According to r²SCAN+U, trigonal FeScIrO6 (P3) (remark: the magnetic order is undecided) has a largest atomic moment of 3.97 μB and a magnetisation of 0.00 T.
At the DFT-r2SCAN level, tetragonal MnCrS2 (P-4m2) shows a largest atomic moment of 4.08 μB, a magnetisation of 0.14 T, a size of the spin polarisation at Fermi level of 100 % and a lead of parallel spins over the best other order of -129 meV per magnetic atom.